Computed values

1. gas-phase EI fragmentation pathway TaF(NH2) + e⁻ → [TaF]⁺ + NH2 + 2e⁻: CCSD(T)//ωB97X-D3(BJ) (remark: not checked against measurements; a ground state's spin is unsure) thermodynamic threshold energy at 0 K 12.13 eV
2. bare (0001) surface of α-Al2O3, Cl atom (bonded to Zr) of intact adsorbed ZrCl4, surface concentration Γ = 0.73 nm⁻²: PBEsol ΔSCF on r2SCAN+rVV10 geometries (remark: not checked against measurements) Cl 2p3/2 BE shift (reference: Cl attached to Zr in ZrCl4 vapor) -2.65 eV
3. the gas-phase dissociation GeH(OH)3 → GeH(OH)2 + OH: r2SCAN-D4//ωB97X-D3(BJ) (remark: not checked against measurements) dissociation energy at 0 K 4.30 eV
4. cubic SiC (3C, F-43m) doped with 7.6×10²⁰ cm⁻³ As (1.56% of the C sites), periodic neutral impurities, r2SCAN lattice of the undoped host, spin-orbit coupling neglected: HSE06 on r2SCAN geometries (remark: this method missed its lab check) optical effective mass of electrons m*_opt 0.329 m_e, unscreened plasma energy ħω_p 1.78 eV
5. a-InGaZnO4, O atom (bonded to 3 In and 1 Zn at 2.08 to 2.13 Å), pristine, quenched model 6: r2SCAN with semicore states (remark: such values missed their lab check; a learned potential made the glass) ¹⁷O quadrupole coupling C_Q (eQV_zz/h) 1.85 MHz
6. clean Ir(111), reaction HfCl4 → HfCl3* + Cl* (dissociative adsorption), A = 1.02 nm² per surface cell: RPBE//r2SCAN+rVV10 (remark: r2SCAN+rVV10 missed its lab check on barriers; the saddle may be that of another motion) activation energy from the adsorbed state 0.47 eV, E_TS relative to separated reactants 0.56 eV, activation energy for the back reaction 0.29 eV, overall energy barrier (largest rise from any state to a later one) 0.56 eV
7. CH3N(C)CH3 adsorbed on Al/Ni-terminated NiAl(110): optB88-vdW//rev-vdW-DF2 (remark: the same calculation in rev-vdW-DF2 missed its lab check) ΔE_f (vs. CH4(g), NH3(g), H2(g)) 3.23 eV
8. rutile tin dioxide (space group P4_2/mnm, No. 136), N in an interstitial position (N_i), Δμ_i = 0 for all elements, relative to the elemental phases: HSE06 (remark: a lower state may be missing; not checked against measurements) formation energy for E_F in the middle of the band gap 4.87 eV, favored charge state for the Fermi level at the gap center 2 e, charge-state +3 formation energy (E_F at the VB maximum) 0.95 eV, charge-state +2 formation energy (E_F at the VB maximum) 2.01 eV, charge-state +1 formation energy (E_F at the VB maximum) 3.63 eV, charge-state 0 formation energy (E_F at the VB maximum) 5.40 eV
9. amorphous oxide with a metal composition of In:Ga:Zn = 3:1:1, O atom (bonded to 3 In and 1 Ga; 3.85 Å from the defect) at an O vacancy holding two H (charge 0; as two H on metals; the missing O was bonded to 2 In and 2 Zn; nearest metals Zn at 1.9 Å, In at 2.2 Å, Zn at 2.5 Å, In at 2.5 Å and Zn at 3.0 Å): r2SCAN (remark: such values missed their lab check; a learned potential made the glass) ¹⁷O quadrupole coupling C_Q (eQV_zz/h) 3.35 MHz, quadrupolar asymmetry 0.09
10. amorphous oxide with a metal composition of In:Ga:Zn = 4:2:3, O atom (bonded to 2 In and 2 Zn; 2.95 Å from the defect) at interstitial H (charge -1; as a hydroxyl; nearest metals Ga at 2.2 Å, Zn at 2.2 Å, Ga at 2.5 Å, Zn at 2.6 Å and In at 3.1 Å): r2SCAN (remark: not checked against measurements; a learned potential made the glass; metals trap two of the electrons, and in HSE06 such forms are almost never as stable as charge +1; includes a lasting rearrangement of the glass; without the cell's charged background, about 0.2 eV higher per unit of positive charge; with the core hole its sign may differ) O 1s XPS binding energy shift (initial-state approximation) referenced to the mean of all O sites in the defect-free film -0.13 eV, initial-state O 1s core-level binding energy shift relative to the same atom in the defect-free structure -0.28 eV
11. gaseous ScCl3(SMe2)⁻, doublet, anion of: trichloro(dimethyl sulfide)scandium: ωB97X-D3(BJ) largest chlorine–scandium–sulfur bond angle 134 °
12. tetragonal germanium dioxide, F–vacancy complex (FO–VGe), charge -3, atom: F with 2 Ge at 1.90 to 1.91 Å, part of the defect: r2SCAN ΔSCF (remark: such values missed their lab check, which had only other elements) F 1s XPS chemical shift vs. F on the O site (q = +1) -2.20 eV, initial-state component of the F 1s XPS chemical shift, referenced to fluorine substituting for oxygen in the +1 charge state -2.44 eV, final-state screening term in ΔE_B(F 1s) relative to F_O(q = +1) 0.24 eV
13. amorphous Si3N4 with 4.3 NH2 and 4.3 NH per nm², TiCl4 adsorbed on a full inhibitor layer of acetic acid (bound by AcOH + NH2* → C2H3O2* + NH3; 4.3 per nm²), less one molecule per cell,, 1.16 nm² cell, gas at 10 Pa: transition-state theory on r2SCAN+rVV10 (remark: not checked against measurements; one patch of a glass that a learned potential made; the slab has a lower form; with estimated vibrations) log10 of the equilibrium site occupancy (fraction of sites) by the intact molecule at 250 °C, neglecting reactions -0.1
14. the aqueous cleavage of the Sn-O bond of Sn(OH)3-OZn(OH)(H2O)2 (a cluster model of an oxide of In, Ga, Zn or Sn, such as IGZO or ITO) by H3PO4, 3 further explicit waters, etchant at 1 mol/L, a path on which the metal first binds the new group: LC-ωPBE-D3(BJ)/SMD//B3LYP-D4 (remark: this method missed its lab check; the metal has fewer neighbors than in many solids, so may react far more easily than its film; the metal may hold too few waters; ωB97M-V's barriers on metals are below measured ones; forms with a further bridge, which can be much lower, were left out) free energy of activation ΔG_act (25 °C, max. rise from reactants or any prior minimum, even off-path) 57.9 kJ mol⁻¹, log10 of the reaction rate per bond in 1/s from the Eyring equation at 25 °C with 1 M etchant 2.6
15. Li9Al4 (space group C2/m, No. 12), crystal structure from r²SCAN, cell edges b, c, a in order of increasing length: r2SCAN mean Fermi velocity v_F 7.56 ×10⁵ m/s
16. wurtzite GaN with Ca on 16.7% of the cation sites and Si on 16.7% of the cation sites, stress-free, one quasi-random Ga32Ca8Si8N48 cell: HSE06 (remark: this method missed its lab check) calculated energy band gap (counting any defect levels) 2.63 eV